Simulation summary

compound & symmetry & system & functional & remark & result & experiment \\
\hline
Ruddlesden-Popper Sr2TiO4 & - & +1.5% axial strain in the [110] direction & PBEsol & doubtful & mean electron effective mass 0.60 electron masses & - \\
Ag2WBr6 & R-3, rhombohedral & (0001) biaxial strain, ε = +0.75% & r²SCAN-L & - & reflectance at 589 nm 15.37 %; refractive index at 589 nm 2.030; extinction coefficient at 589 nm 0.643; refractive index at 193 nm 2.244; extinction coefficient at 193 nm 0.973 & - \\
Mg3Pt2Cd2 & R-3m, rhombohedral & at the lattice parameters of Mg3Pt2In2 & r2SCAN & - & elastic constant C33 113.6 GPa; elastic constant C44 20.02 GPa; Poisson's ratio (Hill average) 0.398; longitudinal speed of sound in a polycrystal 3.643 km/s; transverse speed of sound in a polycrystal 1.502 km/s; elastic Debye temperature 189.1 K & - \\
SbAlI6 & C2/m, monoclinic & - & rev-vdW-DF2 & - & formation energy -0.81 eV per atom & - \\
La2SbSe & Imma, orthorhombic & - & r2SCAN & - & density of states within about 0.4 eV of the Fermi level 0.429 states/eV per atom & - \\
CsZnP & P-6m2, hexagonal & - & LDA & - & elastic Debye temperature 263.5 K & - \\
Pb4SnS3Se2 & I4/mmm, tetragonal & - & PBEsol & - & elastic constant C44 17.27 GPa; Poisson's ratio (Hill average) 0.273; longitudinal speed of sound in a polycrystal 3.597 km/s; transverse speed of sound in a polycrystal 2.011 km/s; elastic Debye temperature 223.8 K & - \\
HfZr2SiC4 & P3m1 & at 5 GPa & HSE06 & - & calculated smallest direct gap 1.660 eV; hole mass (harmonic mean over directions) 1.095 m_e & - \\
Nb6InGa & Pm-3, cubic & ε = +2.4% along [111], all other strain components zero & PBEsol & - & calculated band gap 0.00 eV & - \\
MnRu3Ge4 & R3, rhombohedral & - & BEEF-vdW & - & net magnetic moment 0.34 μB per atom & - \\
MoAu5 & P-62m & - & MS-B86bl & - & density of states within about 0.2 eV of the Fermi level 0.324 states/eV per atom; spin polarisation near the Fermi level -11.76 %; largest spin moment on one atom 0.851 μB & - \\
Y5Nb2O12 & C2/m, monoclinic & - & r²SCAN-L & - & density of states within about 0.4 eV of the Fermi level 0.085 states/eV per atom & - \\
VSe & P63/mmc, hexagonal & (10-10) biaxial strain, ε = +2.4% & r2SCAN & not the ground state & lattice constant c 6.347 Å; density 5.441 g/cm³; mean distance to the nearest neighbour 2.686 Å; shortest distance from Se to its first shell of neighbours 2.686 Å; longest distance from Se to its first shell of neighbours 2.718 Å; strain normal to the (10-10) plane -1.872 % & unstrained VSe (NiAs type, P63/mmc): a = 3.66, c = 5.95 Å \\
Ti2Fe2Ir2SnAl & P-4m2, tetragonal & - & SCAN+rVV10 & - & net magnetic moment 0.13 μB per atom & - \\
Hg5Sn3 & P4/mmm, tetragonal & - & r2SCAN & - & density 11.10 g/cm³; mean distance to the nearest neighbour 3.229 Å; lattice constant a 3.373 Å; lattice constant c 17.86 Å; mean distance from the Hg site to its 12 nearest neighbours 3.294 Å & - \\
WCo2Zn & P4/mmm, tetragonal & - & r²SCAN-L & - & volume 12.3 Å³ per atom & - \\
K2CdSnI6 & R3, rhombohedral & - & r2SCAN & - & hole mass (harmonic mean over directions) 0.752 m_e; shear modulus (Hill average) 5.06 GPa; Young's modulus (Hill average) 13.93 GPa; elastic constant C11 28.62 GPa; elastic constant C12 17.90 GPa & - \\
NbMoAl6 & P4/mmm, tetragonal & - & r2SCAN & - & density of states within about 0.2 eV of the Fermi level 0.417 states/eV per atom; shear modulus (Hill average) 96.61 GPa; Young's modulus (Hill average) 236.7 GPa; elastic constant C11 225.3 GPa; elastic constant C12 138.3 GPa; elastic constant C13 68.98 GPa & - \\
LiYbCu2P2 & P-3m1, trigonal & - & HSE06 & - & formation energy -0.72 eV per atom & - \\
Pt6AgAu & P4/mmm, tetragonal & (001) biaxial strain, ε = -3% & WC & - & calculated band gap 0.00 eV & - \\
BaSrZr2O6 & Imm2, orthorhombic & -2% axial strain in the [100] direction & rigid-ion Morse (force field) & - & volume 14.4 Å³ per atom & - \\
LiNaBi2Te4 & P2/m & - & PET-MAD-S 1.6 (machine-learned potential) & - & shear modulus (Hill average) 17.77 GPa; Young's modulus (Hill average) 44.24 GPa; Poisson's ratio (Hill average) 0.245; longitudinal speed of sound in a polycrystal 2.888 km/s; transverse speed of sound in a polycrystal 1.679 km/s; elastic Debye temperature 175.5 K & - \\
Y2SnTe4 & P-1, triclinic & P-1 ordered phase & PET-OMAD-S (machine-learned potential) & - & transverse speed of sound in a polycrystal 1.700 km/s; elastic Debye temperature 175.5 K & - \\
Li2Ba7Sn2P12O40 & P-1, triclinic & - & RS-DDH & - & calculated smallest direct gap 6.788 eV & - \\